{"formula": "Sc4AuAg2Cd", "sg": "R-3m", "case": "+1% uniaxial strain along [0001]", "xc": "SG4", "near-Fermi-level density of states (DOS, window half-width ≈ 0.2 eV) [states/eV per atom]": 0.881}
{"formula": "ZrK2I4Br2", "sg": "I4/m", "xc": "HSE06", "theoretical bandgap energy [eV]": 3.02}
{"formula": "In3Ni2Ti3", "sg": "P-62m", "xc": "SevenNet-0 (machine-learned potential)", "lowest q = 0 optical phonon frequency ν_opt (minus sign if imaginary) [cm⁻¹]": 62.66}
{"formula": "In2Ga2Al2PN5", "sg": "C2", "xc": "HSE06", "theoretical bandgap energy [eV]": 1.20}
{"formula": "Al4GaNAs4", "sg": "Imm2", "xc": "r²SCAN", "cell length a [Å]": 3.868, "b-axis lattice constant [Å]": 19.39, "c lattice constant [Å]": 5.334, "density ρ [g/cm³]": 4.079, "mean nearest-neighbor separation [Å]": 2.241}
{"formula": "InTe2", "sg": "P-3m1", "xc": "rev-vdW-DF2", "atomic volume [Å^3/atom]": 31.4}
{"formula": "C18H14N2O2S2", "sg": "P2_1/c", "xc": "SevenNet-0+D3(BJ) (machine-learned potential)", "isotropic shear modulus μ (Hill approximation) [GPa]": 6.20, "Hill-averaged Young's modulus [GPa]": 16.65, "Hill-averaged Poisson ratio": 0.343}
{"formula": "Fe2TeO6", "sg": "P42/mnm", "xc": "r²SCAN", "E_f [eV per atom]": -1.44}